First-principles data

formula & case & theory & remark & (+1/0) charge transition level above the VBM of 4H-SiC [eV] \\
\hline
O interstitial near the interface of SiO2 on both c-plane faces of 4H-SiC (model no. 3) & 0.7 Å into the amorphous SiO2 from interface 1, the Si face, (0001), of 4H-SiC against SiO2, bonded to 1 C + 1 Si at charge +2, bonded to 2 Si at charge -2 & DFT (r2SCAN) & one site in one model; one charge is only metastable; the same calculation in HSE06 missed its lab check & -0.04 \\